* TiN(100) (bare) versus OH-terminated a-Al2O3 at 7.2 per nm², initial uptake of MoOCl4 after the inhibitor butanal (100 Pa; a layer with a one-molecule gap in each cell wherever it stays), precursor at 10 Pa: transition-state theory on rev-vdW-DF2//r2SCAN+rVV10 (no better than guessing on published processes) (remark: this method missed its lab check on sticking probabilities; first steps on ideal surfaces, not a film's selectivity; one patch of a glass that a learned potential made; the limits are for a further step that takes 1 s or no time; the slab has a lower form; this approach missed its lab check on selectivity; uptake on Al2O3 is rough; uptake on TiN(100) is rough) lower limit of log10 of the uptake rate on TiN(100) over that on Al2O3 (400 °C) -1.4, lower limit of log10 of the uptake rate on TiN(100) over that on Al2O3 (550 °C) -4.4, upper limit of log10 of the uptake rate on TiN(100) over that on Al2O3 (400 °C) 0.0, upper limit of log10 of the uptake rate on TiN(100) over that on Al2O3 (550 °C) 0.0